crystal  system  method  remark  result
MgZnO2 (Pmc2₁) with 3.12% Nb on the Zn site, 6.6×10²⁰ Nb atoms/cm³  ordered alloy phase, periodic dopants in the neutral charge state, undoped r2SCAN lattice vectors, spin-orbit effects omitted  TASK on r2SCAN geometries  not checked against measurements  EF relative to the CB edge 0.664 eV
MgZnO2 (Pmc2₁) with 3.12% Mo on the Mg site, 6.6×10²⁰ Mo atoms/cm³  ordered alloy, periodic array of neutral dopants, at the undoped r2SCAN lattice, site symmetry 1, no spin-orbit coupling  TASK on r2SCAN geometries  not checked against measurements; another form is close in energy, and other methods may prefer it; dopant states pin the Fermi level, so the carrier count is an estimate  rigid-band EF − E_CBM of the pure host at equal electron concentration 0.491 eV; DOS at the Fermi level in the rigid-band approximation (undoped host, same electron density) 1.3e+21 per eV per cm³
rhombohedral InGaZnO4 (R3m) with Te substituting for 11.1% of the In (1.4×10²¹ dopants per cm³)  host crystal with unmixed Ga and Zn layers at its undoped r2SCAN lattice constants, regularly spaced neutral dopants on sites with mirror symmetry only, without spin-orbit effects  HSE06 on r2SCAN geometries  not checked against measurements; another form is close in energy, and other methods may prefer it  rigid-band EF − E_CBM of the pure host at equal electron concentration 1.329 eV; DOS at the Fermi level in the rigid-band approximation (undoped host, same electron density) 2e+21 per eV per cm³
Zn2SnO4 (P4122) with 3.12% of the Zn atoms replaced by Al (7.7×10²⁰ cm⁻³)  charge-neutral periodic doping, site bonded to 6 oxygen atoms, cell fixed to the undoped r2SCAN lattice, no spin-orbit interaction  TASK on r2SCAN geometries  not checked against measurements  rigid-band EF − E_CBM of the pure host at equal electron concentration 0.888 eV; DOS at the Fermi level in the rigid-band approximation (undoped host, same electron density) 1.6e+21 per eV per cm³
GaP (F-43m) with Si replacing 1.56% of the Ga atoms (3.9×10²⁰ cm⁻³)  neutral dopants in a periodic supercell, undoped r2SCAN lattice parameters, without SOC  TASK on r2SCAN geometries  not checked against measurements; the sampled k-points may miss some valleys  EF − E_CBM of the pure host at equal electron concentration with a homogeneous compensating background charge 0.147 eV
Br-substituted ZnO (P63mc, O-site dopant fraction 1.39%, dopant density 5.9×10²⁰ cm⁻³)  neutral dopants in a periodic supercell, undoped r2SCAN lattice parameters, without SOC  TASK on r2SCAN geometries  not checked against measurements  rigid-band EF − E_CBM of the pure host at equal electron concentration 0.789 eV; DOS at the Fermi level in the rigid-band approximation (undoped host, same electron density) 1.4e+21 per eV per cm³
2H-WSe2:Cl (P63/mmc, [Cl] = 3.2×10²⁰ cm⁻³, 1% of Se sites)  bulk layered compound, periodic impurities in the neutral charge state, lattice vectors from r2SCAN+rVV10 before doping, SOC off  LAK on r2SCAN+rVV10 geometries  not checked against measurements  EF − E_CBM of the pure host at equal electron concentration with a homogeneous compensating background charge 0.100 eV